Se10 Sn3 W2 (C2/m, no. 12) by rev-vdW-DF2 => E_form -0.3 eV/atom
TiAu4 (I4/m) by r²SCAN => calculated band gap 0.0 eV
C6Al2Cl10N2S4 (P-1), +2% uniaxial strain along [001], other dimensions held by r2SCAN+D3(BJ) => calculated band gap 0.9 eV
Au1 Gd3 In3 Pt2 (P-62m, no. 189) by r²SCAN => E_form -1.0 eV/atom
alpha-oxygen (O), started as C2/m by rVV10 => average volume per atom 17 Å3/atom
Au8 In1 Sn2 (C2/m, no. 12) by r²SCAN (remark: doubtful: it includes the strain energy of another functional's geometry) => E_form 0.0 eV/atom
Au3 Ga6 Pd1 (P3m1, no. 156) by GGA-PBEsol => average volume per atom 18 Å3/atom
Ni3AuIn2 (P6/mmm) by r2SCAN+rVV10 => DOS near E_F (about ±0.2 eV) 0.734 states/eV per atom
Co4 Pt1 Rh3 (R3m, no. 160), at 2.5 GPa by r²SCAN => volume change -1.154 %
Cu1 In2 Na1 Se4 (Ama2, no. 40) by PBEsol+D3(BJ) => average volume per atom 25 Å3/atom
Eu2STe (P4/mmm), +1% uniaxial strain along [100] by HSE => net magnetization 3.5 μB/atom
Cu1 Na2 P1 S4 (I-42m, no. 121) by MACE-MPA-0 (machine-learned potential) => frequency of the lowest Γ-point optical mode (negative values denote imaginary frequencies) 67.99 1/cm